formula; symmetry; case; method; remark; result
monoclinic B4N2PSb; Cm, #8; ε_biax = -2% in the (100) plane; HSE06; -; density of states within about 0.2 eV of the Fermi energy 0.074 states/eV per atom
monoclinic LaAg5Te4; C2/m, #12; -; r2SCAN-L; -; conduction-band effective mass 0.05 m0
orthorhombic TaNbW2; Pmmm, #47; -; SevenNet-0 (machine-learned potential); -; "Hill shear modulus 43.58 GPa; Hill Young's modulus E_H 123.6 GPa; Voigt-Reuss-Hill Poisson ratio ν_VRH 0.418; longitudinal sound speed in the polycrystalline material 4.463 km s⁻¹; transverse elastic wave velocity in the polycrystal 1.674 km s⁻¹; Debye temperature (elastic) 219.4 K"
tetragonal Fe4Ni2GaSn; P-4m2, #115; -; SevenNet-l3i5 (machine-learned potential); doubtful: it relaxed to a cell whose proportions differ from the given one's by over 8%; "C44 71.83 GPa; Voigt-Reuss-Hill Poisson ratio ν_VRH 0.387; longitudinal sound speed in the polycrystalline material 4.826 km s⁻¹; transverse elastic wave velocity in the polycrystal 2.074 km s⁻¹; Debye temperature (elastic) 299.5 K"